DFT results

RuSi (ruthenium monosilicide) [Pm-3m], Mn diffusing by the vacancy mechanism, replacing ruthenium, with a ruthenium-site vacancy as its partner by PBEsol on r2SCAN geometries (remark: not checked against measurements; an upper bound; sensitive to the numerical settings; activation energies built on it missed their lab check) → migration barrier (in all three dimensions) 4.32 eV, top of the highest hop in which the guest moves (above the lowest guest-vacancy pair) 4.32 eV